DFT results

compound	symmetry	case	functional	calculated mismatch between the G0W0 gap and 0.95 eV [eV]
ordered In0.5Al0.5Sb	R3m, #160	start: r²SCAN	derived from G0W0@r2SCAN	0.35
Sn3TeSe5	P31m	start: r²SCAN	derived from G0W0@r2SCAN	0.16